Simulation summary

compound; symmetry; method; result; observed
Sm3CoGaS7; P63; r²SCAN; "largest spin moment within a sphere without 4f moments 2.44 μB; best other order less best altermagnet -3.5 meV per magnetic atom"; -
Nb5Si2Sb; I4/mcm; r²SCAN; bulk modulus 188 GPa; -
Pt5Si; C2/m; r²SCAN; calculated band gap with spin-orbit coupling 0.00 eV; -
Rb2KIrCl6; P-3m1; r2SCAN+rVV10; cohesive energy with spin-orbit coupling 3.41 eV/atom; -
Mn2Si; Pnma; r²SCAN; net magnetic moment 1.82 μB/atom; -
La2ONAt; C2/m; r2SCAN+rVV10; "electrons per atom (filled shells, La 5d) 1.5; band centre from the valence band top (filled shells, La 5d) -2.22 eV; electrons per atom (filled shells, La 4f) 0.2; band centre from the valence band top (filled shells, La 4f) -1.40 eV; electrons per atom (filled shells, O 2p) 4.7; band centre from the valence band top (filled shells, O 2p) -2.87 eV"; -
LaPdAg; Pmma; r²SCAN; mean interband ε2 from 800 to 2500 nm 31; -
carbon (C); Immm; HSE06; "calculated least direct gap 1.55 eV; calculated band gap with spin-orbit coupling 1.36 eV"; "C (diamond): smallest direct gap 7.3 eV (E0' transition); C (diamond, Fd-3m): band gap 5.5 eV (bulk)"
Bi4GeTe6S; P-3m1; r2SCAN+rVV10; "bulk over shear modulus 1.57; longitudinal sound speed 2.85 km/s; transverse sound speed 1.67 km/s; mean sound speed 1.86 km/s; Debye temperature 174 K; minimum lattice thermal conductivity 0.34 W/(m K)"; -
BaLa2FeN4; Cmcm; r²SCAN; formation energy -1.00 eV/atom; -
ZrSnSi2O7; C2; r²SCAN; "nearest neighbours (Si–O) 1.63 Å; nearest neighbours (Zr–O) 2.05 Å; nearest neighbours (Sn–O) 2.23 Å"; -
CoAlGe; P4/nmm; r²SCAN; "log moment slope with log volume 2.29; hydrostatic bulk modulus 130 GPa"; -
TlNbO4; P2/c; r²SCAN; distance to the next valence band 0.01 eV; -
BaFeSi4O10; P4/nmm; HSE06; calculated least direct gap 4.30 eV; -
YBi3Ti3O12; Pc; r²SCAN; "mean Bader basin volume (Y) 11.8 Å³; mean Bader basin volume (Bi) 18.2 Å³; mean Bader basin volume (Ti) 7.1 Å³; mean Bader basin volume (O) 12.9 Å³"; -
CoInZrS3; Cmcm; r²SCAN; "electrons per atom (filled shells, Co 3d) 7.6; band centre from the valence band top (filled shells, Co 3d) -2.19 eV; electrons per atom (filled shells, In 5s) 1.8; band centre from the valence band top (filled shells, In 5s) -3.56 eV; electrons per atom (filled shells, In 5p) 0.9; electrons per atom (filled shells, Zr 4d) 2.8"; -